{"compound": "1T-PtS2", "space_group": "P-3m1", "system": "scheme: MBD-FI, parts: layers", "method": "HSE06+TS (on r2SCAN+rVV10's structures)", "exfoliation energy in HSE06+TS [meV/Å²]": 22.2}